Computed values

rutile TiO2 (P42/mnm), Os on Ti's site, charge 0, spin 1, about D2h symmetry, nucleus: Ti with 6 O at 1.91 to 2.00 Å, 3.59 Å from the atom with the most spin, mean of 4 alike by r2SCAN on HSE06 geometries (remark: not checked against measurements) => C_Q(⁴⁷Ti) -18.0 MHz
wurtzite gallium nitride (P6_3mc), beryllium-cadmium pair (Be_i–Cd_Ga), energetically preferred configuration in each charge state by r2SCAN (remark: not checked against measurements) => minimum principal component of the elastic dipole tensor, charge state +1, Fermi level at the valence band maximum (positive for expansion) 15.9 eV, elastic dipole tensor, middle principal component, q = +1, E_F at VBM, positive if the defect expands the lattice 18.9 eV, largest principal elastic dipole component, q = +1, Fermi level referenced to and set at the VBM (positive sign for lattice dilation) 19.4 eV
AlH3 adsorbed on Al/Ru-terminated RuAl(110) by detailed balance with unit sticking on RPBE//rev-vdW-DF2 (remark: the same calculation in rev-vdW-DF2 missed its lab check on binding energies) => log10(k_d/s⁻¹) for desorption at 200 °C -19.5, log10(k_d/s⁻¹) for desorption at 300 °C -13.4, log10(k_d/s⁻¹) for desorption at 400 °C -9.1
amorphous SiO2 with 1.4 free OH per nm², ligand transfer O* + TaF5 → O-TaF4* + F*, which hands F to a top Si atom (originally bonded to 4 O), simulation cell with a 1.45 nm² cross-section parallel to the surface by r2SCAN+rVV10 (remark: not checked against measurements; a higher saddle may lie on the way; a lower path may exist; one patch of a glass that a learned potential made; the barrier may be largely the molecule's release from another site; the site is in a strained three-membered ring; the surface is metastable, as it has a lower form) => E(TS) − E(adsorbed state) 1.10 eV, energy of the TS referenced to the separated reactants -0.27 eV, overall barrier (largest rise from any state to a later one) 1.10 eV
m-hafnium oxide, vacancy-carbon pair (v_O–C_O), first O site 4-coordinate by Hf, mean 2.20 Å, second O site 3-coordinate by Hf, mean 2.08 Å, spin-only moments 0 μB (charge +2) and 1 μB (charge +1), charge +1 in a higher-lying local minimum by HSE06 (remark: it has rearranged away from the named sites; one charge is never the lowest (negative U); one vibration describes it poorly; the host also self-traps holes; such barriers missed their lab check, and real ones can be far lower) => Marcus barrier for valence-band hole capture by the +1 charge state 2.04 eV
bare AlN(10-10) surface, ordered monolayer of the carboxylic acid C9H18O2 (R-COOH → RCOO* + H*, R = octyl, H* on a surface anion), grafting density 2.59 molecules/nm², 2 per simulation cell by rev-vdW-DF2 (remark: this kind of calculation missed its lab check) => d_SAM (top uncoated-surface atom to top adsorbate atom, excl. H) 7.2 angstrom
amorphous In-Zn oxide (In:Zn = 2:1), O atom (neighbours Zn at 1.92 Å (which has 4 O), In at 2.03 Å (3 O), In at 2.18 Å (5 O); 3.89 Å from the defect) at an O vacancy holding one H (charge 0; as H on metal; the missing O was bonded to 3 In; nearest metals In at 1.8 Å, In at 2.3 Å, In at 2.3 Å, Zn at 3.1 Å and In at 3.5 Å) by HSE06 on r2SCAN geometries (remark: a learned potential made the glass; it may ionize in a larger cell; this form is never the stable one in HSE06) => s contribution to the local spin moment in the PAW sphere 0.003 electrons, spin-up minus spin-down p occupancy of the atom's PAW sphere 0.050 electrons
gallium zinc oxide (amorphous, 5 Ga per 1 Zn), Ga atom (bonded to 5 O; 3.87 Å from the defect) at an O vacancy (charge +2; the missing O was bonded to 3 Ga and 1 Zn; nearest metals Zn at 2.3 Å, Ga at 2.4 Å, Ga at 2.5 Å, Ga at 2.6 Å and Ga at 3.2 Å) by HSE06 on r2SCAN geometries (remark: such values missed their lab check; a learned potential made the glass; includes a lasting rearrangement of the glass) => ⁷¹Ga NMR quadrupolar coupling parameter C_Q -28.4 MHz
P_Si point defect near the Si3N4/Si(001) interface, depth in Si = 9.3 Å, relative to interface 1 by HISS (remark: one site in one model; shallow levels aren't counted) => charge state of lowest formation energy over the whole Si band gap 1 e
O-precovered Ru(0001) (0.25 ML, hcp sites, 2×2), surface Ru atom (bonded to H, O and 9 Ru; 1.1 Å below the adsorbate-free surface's top heavy atom) beside the adsorbed product of the step MeOH → OMe* + H* (MeOH dissociates at a bond to H), adsorption density 0.99 nm⁻² by r2SCAN+rVV10 (remark: the product may have lower forms) => Ru-H bond distance 1.90 angstrom, Ru-O bond distance 2.01 angstrom, shortest Ru–Ru bond length 2.59 angstrom, largest bond length d(Ru–Ru) 2.82 angstrom
ordered Sc0.125Al0.875N (Cm), iridium atom occupying an aluminum lattice site, ordered alloy, Wyckoff position 2a, coordinated by 4 N at an average distance of 1.91 Å by r2SCAN (remark: this charge state isn't settled) => shortest Ir–N separation, defect charge 0 2.03 angstrom, Δr(Ir) from the lattice site, q = 0 0.42 angstrom, shortest Ir–N separation, defect charge -1 2.11 angstrom, Δr(Ir) from the lattice site, q = -1 0.41 angstrom
diamond-cubic germanium (Fd-3m), antimony–vacancy pair (v_Ge–Sb_Ge), at the measured lattice, charge -1, spin 1, about C3v symmetry, nucleus: Ge with 4 Ge at 2.45 to 2.48 Å, 4.26 Å from the atom with the most spin, mean of 6 alike by HSE06 (remark: the ground state is unsure; probably depends on the cell's size; the isotropic part lacks core polarization) => ⁷³Ge hyperfine principal value A_1 (ordered by increasing magnitude) -1.79 MHz, ⁷³Ge principal hyperfine coupling constant of intermediate magnitude -1.90 MHz, ⁷³Ge A-tensor eigenvalue of largest magnitude -5.19 MHz
adlayer of Me-amd on Al/Cu-terminated θ-CuAl2(101), 1.41 nm² cell, Me-amd: N,N'-dimethylacetamidinate by r2SCAN+rVV10//rev-vdW-DF2 (remark: not checked against measurements) => Ē_f per adsorbate (θ = 0.7 nm⁻², zero of energy: CH4(g), NH3(g), H2(g)) 3.36 eV, Ē_f per adsorbate (θ = 1.4 nm⁻², zero of energy: CH4(g), NH3(g), H2(g)) 3.35 eV, Ē_f per adsorbate (θ = 4.3 nm⁻², zero of energy: CH4(g), NH3(g), H2(g)) 4.07 eV
carbon (Fd-3m), platinum at a substitutional site, μ_tot(q = +1) = 1 μB, μ_tot(q = 0) = 0 μB by DD-r2SCAN (remark: the spin is unsure; a lower electronic state was found; such values missed their lab check) => spectral width of the emission at T = 0 K (h⁺ capture, initial q = 0) 0.22 eV
amorphous Ga-Zn oxide (Ga:Zn = 2:1), O atom (bonded to 2 Ga and 1 Zn; 3.10 Å from the defect) at an O vacancy holding two H (charge +2; as one H on metal and a hydroxyl; the missing O was bonded to 2 Ga and 2 Zn; nearest metals Ga at 1.9 Å, Zn at 1.9 Å, Ga at 2.4 Å, Zn at 2.5 Å and Zn at 3.3 Å) by r2SCAN (remark: not checked against measurements; a learned potential made the glass; without the cell's charged background, about 0.2 eV higher per unit of positive charge; with the core hole its sign may differ) => ΔE_B(O 1s, initial state) with respect to the pristine-film O average -0.22 eV, O 1s BE shift (initial state only, same atom, defective minus pristine) 0.22 eV
gaseous CHF2O, name: difluoromethoxy radical by binary-encounter-Bethe (BEB) theory on G0W0 levels//ωB97X-D3(BJ) (remark: not checked against measurements) => total electron ionization cross section at 200 eV 5.18 Å², total electron ionization cross section at 500 eV 3.41 Å², total electron ionization cross section at 1000 eV 2.17 Å²
regular Zn atom (as a self-trapping site) near the interface of amorphous HfO2 on amorphous InGaZn4O7, at a depth of 4.4 Å in amorphous InGaZn4O7 from interface 2, 4-fold coordinated by O by TASK (remark: one site in one model; shallow levels aren't counted) => stable charge state q for any E_F in the a-InGaZn4O7 gap 0.00 e
zinc-blende gallium phosphide, vacancy-tellurium pair (v_P–Te_P), charge +1, spin 1/2, about C1 symmetry, nucleus: Te with 4 Ga at 2.62 to 2.89 Å, part of the defect, 4.24 Å from the atom with the most spin by HSE06 (remark: this charge is never the stable one; the isotropic part lacks core polarization; in a test radical the isotropic part was over 25% off the all-electron value) => isotropic hyperfine constant a_iso of tellurium-125 -139 MHz, anisotropic ¹²⁵Te hyperfine constant b (A∥ = a + 2b) -14.1 MHz
wet HF etch of the Si-O bond in Si(CH2CH2CF3)(CH3)2-OSiH3, a cluster representing a silylated oxide or low-k film, 3 added explicit waters, c(etchant) = 1 mol/L, along the associative path by ωB97M-V/SMD//B3LYP-D4 (remark: this method missed its lab check) => electronic energy of the pre-reaction complex with respect to the separated reactants -27.3 kJ/mol, E_el(TS1) − E_el(separated reactants) for Si–F bond formation with 2 H transfers 40.4 kJ/mol, electronic energy of the adduct intermediate relative to the separated reactants 39.8 kJ/mol, electronic energy of TS2 (Si–O bond cleavage and 2 H transfers) relative to separated reactants 38.7 kJ/mol, electronic energy of the post-reactive complex measured from the reactants at infinite separation -39.2 kJ/mol
amorphous Al2O3 with fluorine, reconstructed, one impact of a neutral 15 eV Ar atom, incident along the surface normal, on a trajectory passing 1.32 Å from the F atom 0.7 Å above the top and 1.45 Å from the Al atom 0.5 Å below the top, substrate at 0 K by r2SCAN molecular dynamics (remark: one trajectory, not a mean; a learned potential made the glass) => Ar projectile depth at deepest penetration (from the topmost host atom, positive downward) 0.00 angstrom, nearest approach of the impinging particle to any aluminum atom 2.29 angstrom, nearest approach of the impinging particle to any fluorine atom 1.90 angstrom, nearest approach of the impinging particle to any oxygen atom 2.00 angstrom, energy of the most energetic Al recoil in the target 0.86 eV, energy of the most energetic O recoil in the target 2.20 eV
F migration in bulk Mo by r2SCAN (remark: this method missed its lab check) => total activation energy for diffusion 0.57 eV
F⁻-induced scission of the Sn–O bond of SnF3-OSi(OH)3 (a model cluster for Sn silicate) in water, 3 additional explicit H₂O, etchant at 1 mol L⁻¹, path starting with binding of the new group at the metal center by ωB97M-V/SMD//B3LYP-D4 (remark: this method missed its lab check; includes the metal's uptake of water; the metal may hold too few waters; forms with a further bridge, which can be much lower, were left out) => reactant-complex free energy at 25 °C, referenced to the free reactants -147.2 kJ/mol, Gibbs energy change at 25 °C on going from the separated reactants to transition state 1 (Sn-F formation accompanied by 2 H transfers) -90.3 kJ/mol, Gibbs free energy of the first intermediate (bond intact, new non-water ligand on the metal) relative to the separated reactants at 25 °C -168.0 kJ/mol, G_rel of the 2nd TS (H transfer, 25 °C, reference: reactants at infinite separation) -133.4 kJ/mol, Gibbs free energy change at 25 °C from the separated reactants to the second intermediate, with the bond intact and a new non-water ligand on the metal center -142.6 kJ/mol, relative Gibbs energy of the post-reaction complex (25 °C, separated reactants as zero) -151.5 kJ/mol
CH3CH(CH3)O* dissociation to CH3CHCH3* + O* on the TiN(100) surface exposing both N and Ti by rev-vdW-DF2 (remark: not checked against measurements) => Δ_rE for separately adsorbed species 0.35 eV
Ti (P63/mmc), Sb migration by the vacancy mechanism, on Ti's site, paired with a vacancy of Ti by r2SCAN (remark: this method missed its lab check on differences between solutes) => diffusion activation energy at the equilibrium vacancy concentration 2.79 eV, activation energy for diffusion with a frozen-in vacancy concentration 0.46 eV